First-principles data

## dissociation of adsorbed SiH<sub>3</sub>CH<sub>3</sub> into adsorbed CH<sub>3</sub> and SiH<sub>3</sub> on the Ni/Si-terminated NiSi(111) surface bearing 1.3 N,N'-diisopropylacetamidinate (iPr-amd) per nm², 1.54 nm² cell, iPr-amd: N,N'-diisopropylacetamidinate
rev-vdW-DF2 results
remark: not checked against measurements; an adsorbed state may be short-lived
energy of reaction with all species adsorbed separately: -0.87 eV

## (101) surface of α-cristobalite SiO<sub>2</sub> with 4.9 Q³ silanols/nm², band of the Si-O stretch of OH bonded to Al and Si (one mode per cell) at the reacting site after the step Al-O-H* + HfCl4 → Al-O-HfCl3* + HCl (earlier: AlMe3 monomer binds at O-H and loses Me as CH4, then H2O replaces the grafted group's Me with OH, releasing CH4 (twice)), 1.6 nm² cell
rev-vdW-DF2 results
remark: such values missed their lab check in r2SCAN+rVV10; the product may have lower forms
harmonic frequency ω: 819 cm-1